{"formula": "α-cristobalite SiO2(101) with 4.9 single silanols per nm²", "case": "etch step (*O)3Si(OH) + HF(g) + H2O(g) → (*O)3SiF + H2O(g) + H2O(g) (HF replacing OH, with H2O as the proton's relay), 1.63 nm² cell", "xc": "transition-state theory on r²SCAN+rVV10", "remark": "this method missed its lab check on barriers; a lower path may exist", "log10(k/s⁻¹) from the adsorbed state at 25 °C": -7.0, "log10(k/s⁻¹) from the adsorbed state at 250 °C": 2.2, "log10(k/s⁻¹) from the adsorbed state at 600 °C": 7.1}